{"formula": "SnAsTe3", "case": "P substituting for As in a sheet, 1 in 7", "xc": "DFT (PBEsol)", "substitution energy [eV]": 0.4}
{"formula": "InSb-IV", "sg": "Cmcm", "case": "Se substituting for In (site 1 of 2), 1 in 12", "xc": "DFT (PBEsol)", "substitution energy [eV]": 0.1}
{"formula": "NiAs-type scandium monotelluride", "sg": "P63/mmc", "case": "Mn(Sc) center, 1 in every 18 substituted", "xc": "DFT (PBEsol)", "remark": "doubtful", "substitution energy [eV]": 2.3}
{"formula": "rhombohedral Al4Zr2C5", "sg": "R-3m", "case": "La(Zr) center, 1 in every 8 substituted", "xc": "PET-OMAD-S (machine-learned potential)", "substitution energy [eV]": 3.9}
{"formula": "monoclinic Ta2W3Mo2", "sg": "C2/m", "case": "Ti(Ta) center, 1 in every 8 substituted", "xc": "vdW-DF3-opt1", "remark": "doubtful: it includes the strain energy of another functional's geometry", "substitution energy [eV]": 0.1}
{"formula": "rhombohedral KAg2AlF6", "sg": "R-3", "case": "Pb(Al) center, 1 in every 4 substituted", "xc": "PET-OMat-S (machine-learned potential)", "substitution energy [eV]": 6.1}
{"formula": "Li3VOF5", "sg": "P1", "case": "Sc substituting for V, 1 in 4", "xc": "DFT (PBEsol)", "substitution energy [eV]": -2.2}
{"formula": "tetragonal Sr3BeN2O", "sg": "P4/mmm", "case": "Mg(Be) center, 1 in every 4 substituted", "xc": "MACE-MPA-0 (machine-learned potential)", "substitution energy [eV]": 2.3}
{"formula": "cubic Hf2RuRh", "sg": "Fm-3m", "case": "Fe(Rh) center, 1 in every 8 substituted", "xc": "r2SCAN meta-GGA", "remark": "doubtful", "substitution energy [eV]": 1.2}
{"formula": "tetragonal digallium pentatelluride", "sg": "I4/m", "case": "Pt(Ga) center, 1 in every 8 substituted", "xc": "r2SCAN meta-GGA", "substitution energy [eV]": 1.8}
{"formula": "BiTe2", "sg": "C2/m", "case": "S substituting for Te (site 3 of 4), 1 in 24", "xc": "optB88-vdW", "substitution energy [eV]": -0.2}
{"formula": "tetragonal RhNi2Zn3", "sg": "P4/mmm", "case": "Pt(Ni) center, 1 in every 8 substituted", "xc": "r2SCAN meta-GGA", "substitution energy [eV]": -0.7}
{"formula": "hexagonal Pd2Bi", "sg": "P-62m", "case": "Ag(Pd) center (13-fold site), 1 in every 18 substituted", "xc": "r2SCAN+rVV10", "remark": "doubtful: it includes the strain energy of another functional's geometry", "substitution energy [eV]": 0.6}
{"formula": "orthorhombic ordered YAs0.75Sb0.25", "sg": "Cmmm", "case": "Te(Sb) center, 1 in every 4 substituted", "xc": "DFT-LDA", "remark": "doubtful: it includes the strain energy of another functional's geometry", "substitution energy [eV]": -1.1}
{"formula": "Ta3Nb4Fe", "sg": "P4/mmm", "case": "V substituting for Nb (14-fold site), 1 in 16", "xc": "DFT (PBEsol)", "substitution energy [eV]": 0.2}
{"formula": "cubic LaAuCu4", "sg": "F-43m", "case": "Ag(Au) center, 1 in every 4 substituted", "xc": "vdW-DF-C09", "remark": "doubtful: it includes the strain energy of another functional's geometry", "substitution energy [eV]": 0.7}
{"formula": "Ti3Se4", "sg": "P63/m", "case": "Zr substituting for Ti, 1 in 12", "xc": "r2SCAN meta-GGA", "substitution energy [eV]": -0.3}
{"formula": "monoclinic TiV3O8", "sg": "Pm", "case": "Cr(V) center (site 1 of 3), 1 in every 6 substituted", "xc": "r2SCAN meta-GGA", "remark": "doubtful", "substitution energy [eV]": 1.5}
{"formula": "tetragonal Zr3GeO8", "sg": "I-42m", "case": "P(Ge) center, 1 in every 4 substituted", "xc": "DFT (PBEsol)", "remark": "doubtful", "substitution energy [eV]": 0.5}
{"formula": "TiW2NbSe8", "sg": "P-6m2", "case": "Mo substituting for W, 1 in 8", "xc": "MACE-MPA-0 (machine-learned potential)", "remark": "doubtful: it includes the strain energy of another functional's geometry", "substitution energy [eV]": -0.2}
{"formula": "Ti2Pt9In", "sg": "P4/mmm", "case": "Mo substituting for Ti, 1 in 4", "xc": "HSE06 hybrid DFT", "remark": "doubtful: it includes the strain energy of another functional's geometry", "substitution energy [eV]": 3.3}
{"formula": "orthorhombic ordered Cd0.75Zn0.25S0.25Se0.75", "sg": "Amm2", "case": "Al(Zn) center, 1 in every 4 substituted", "xc": "r2SCAN+D3(BJ)", "substitution energy [eV]": 0.6}
{"formula": "Sc2CdSnO6", "sg": "R3", "case": "Ti substituting for Sc (site 2 of 2), 1 in 8", "xc": "PET-OMat-S (machine-learned potential)", "substitution energy [eV]": 1.2}
{"formula": "HfTi2GeO8", "sg": "Pmm2", "case": "Bi substituting for Ge, 1 in 4", "xc": "r2SCAN meta-GGA", "substitution energy [eV]": 3.2}
{"formula": "cubic FeRhCoGa", "sg": "F-43m", "case": "Zn(Ga) center, 1 in every 8 substituted", "xc": "SevenNet-l3i5 (machine-learned potential)", "substitution energy [eV]": 0.6}
{"formula": "tetragonal ordered Ga0.8Al0.2Sb", "sg": "I-4m2", "case": "Se(Sb) center (site 1 of 3), 1 in every 15 substituted", "xc": "PET-OMat-S (machine-learned potential)", "substitution energy [eV]": -0.5}
{"formula": "triclinic H4CdCN2OCl2", "sg": "P-1", "case": "Te(Cl) center (2-fold site), 1 in every 8 substituted", "xc": "r2SCAN+rVV10", "substitution energy [eV]": 3.2}
{"formula": "triclinic Pb4Sn3S2Te5", "sg": "P1", "case": "Li(Sn) center (next to 3 S and 3 Te), 1 in every 6 substituted", "xc": "DFT (PBEsol)", "substitution energy [eV]": -0.9}
{"formula": "YInO3", "sg": "P63cm", "case": "La substituting for Y (site 2 of 2), 1 in 6", "xc": "rVV10", "remark": "doubtful: it includes the strain energy of another functional's geometry", "substitution energy [eV]": 0.3}
{"formula": "triclinic TaW5Mo3", "sg": "P-1", "case": "Hf(Ta) center, 1 in every 4 substituted", "xc": "r2SCAN+SOC", "remark": "doubtful: it includes the strain energy of another functional's geometry", "substitution energy [eV]": 0.4}
{"formula": "tetragonal cobalt distannide", "sg": "I4/mcm", "case": "As(Co) center, 1 in every 8 substituted", "xc": "SCAN+rVV10", "remark": "doubtful: it includes the strain energy of another functional's geometry", "substitution energy [eV]": 1.8}
{"formula": "orthorhombic Ta5B2Ge", "sg": "Fmmm", "case": "Nb(Ta) center (4-fold site), 1 in every 20 substituted", "xc": "r2SCAN meta-GGA", "substitution energy [eV]": 0.0}